First-principles data

[PBEsol] GaAl4N5 (I-4), +1% uniaxial strain along [110]: static εr = 8.8
[rev-vdW-DF2] InLa3Te6 (R3m): E_form = -1.13 eV per atom
[PBEsol] Al2Ga2InSb5 (Cc): hole effective mass mh* harmonically averaged over directions = 0.079 m₀, ΔE relative to the Imm2 configuration = -0.656 meV atom⁻¹
[r2SCAN] Al2TaTi2W3 (C2): D_calc = 11.46 g/cm3, mean distance to the closest neighbouring atom = 2.569 angstrom, lattice parameter a = 7.051 angstrom, b = 7.122 angstrom, lattice parameter c = 5.093 angstrom, conventional unit-cell parameter β = 90.73 deg
[HSE06] AlTi3 (P6_3/mmc), under +5.4% shear between [1-100] and [0001] (remark: doubtful: the k-mesh, or the interpolation on it, may be too coarse): τ = 3.947 GPa
[TM] Co3Fe3Ni2Pt2 (P4mm): density of states within about 0.2 eV of the Fermi energy = 0.757 states/eV per atom, spin polarisation of the electronic states near the Fermi level = -54.33 %, largest single-site spin moment (m_max) = 2.800 μ_B
[r2SCAN] GeRuTa (P-6m2): computed bandgap = 0.00 eV
[HSE06] Be2Cd3Se4Te (R3m), uniaxial [0001] strain of +1%: computed minimum direct band gap = 0.811 eV, strain energy Es = 0.754 meV atom⁻¹, longitudinal stress in uniaxial tension (+) or compression (−) = 0.963 GPa